At the DD-r²SCAN level, the vacancy–fluorine complex (V_{O}–F_{O}) in α-quartz GeO2 (P3_121) (in its lowest form at each charge) (remark: not checked against measurements) shows a trace of the relaxation volume tensor for q = -1, E_F at the VBM of -16.8 Å^3, a V_rel (q = -1, E_F = CBM) of -24.4 Å^3, a sensitivity of the defect formation energy to biaxial tensile strain in the (001) plane, charge state -1, electron chemical potential at the VBM of 58 meV/%, a strain derivative of the defect formation energy for uniaxial stress along [100] (tensile strain positive), charge state -1, E_F at the VBM, minimum over defect orientations of 8 meV/% and a formation energy change per unit tensile strain under [100] uniaxial stress, highest value over orientations, q = -1, E_F at the valence band maximum of 29 meV/%.